{"compound": "In2Bi", "space_group": "Cmcm, No. 63", "method": "r2SCAN+rVV10", "ε_2^inter(3 eV)": 10, "ε_2^inter(5 eV)": 3.1}
{"compound": "MoIr2", "space_group": "Pnma, No. 62", "method": "r²SCAN", "volume [Å³ per atom]": 14.5}
{"compound": "PbGaNbO5", "space_group": "C2/c", "method": "r2SCAN shifted to the HSE06 gap", "principal refractive index at 589 nm (axis inclined 17° to c)": 2.27, "b-axis refractive index at 589 nm": 2.30, "principal refractive index at 589 nm (42° from a)": 2.35}
{"compound": "DyRu2Ge2", "space_group": "I4/mmm, No. 139", "method": "r²SCAN", "interband ε_2 averaged over 800–2500 nm": 21}
{"compound": "Ta2NbIr", "space_group": "P42/mmc, No. 131", "method": "r²SCAN", "wavelength of the reflectance dip [nm]": 720, "reflectance at the dip [%]": 61}
{"compound": "C10H8Cl4CuN2", "space_group": "P-1, No. 2", "method": "r2SCAN+rVV10", "average atomic basin volume of nitrogen from Bader analysis [Å^3]": 11.9, "average atomic basin volume of hydrogen from Bader analysis [Å^3]": 6.1, "average atomic basin volume of copper from Bader analysis [Å^3]": 11.2, "average atomic basin volume of carbon from Bader analysis [Å^3]": 10.2, "average atomic basin volume of chlorine from Bader analysis [Å^3]": 30.2}
{"compound": "Zr2FeNiSb2", "space_group": "R3m, No. 160", "method": "HSE", "calculated energy gap [eV]": 1.35}
{"compound": "C13H9CuN3O3S2", "space_group": "P-1", "method": "r2SCAN+rVV10", "average partial charge on copper by Bader partitioning [e]": 1.15, "average partial charge on carbon by Bader partitioning [e]": 0.19, "average partial charge on oxygen by Bader partitioning [e]": -1.39, "average partial charge on nitrogen by Bader partitioning [e]": -1.35, "average partial charge on hydrogen by Bader partitioning [e]": 0.11, "average partial charge on sulfur by Bader partitioning [e]": 1.82}